## V substituting for Si close to the interface of SiO2 with the polar 4H-SiC surfaces, 1.3 Å into the 4H-SiC from interface 2, the C face, (000-1), of 4H-SiC against SiO2, at a site bonded to 4 C
HSE results
remark: one site in one model
total spin magnetisation in charge state +1: 0.00 μ_B
d_min of the V atom (bond to C, q = +1): 1.903 Å
partial charge of the vanadium atom from intrinsic atomic orbitals, charge state +1: 1.22 e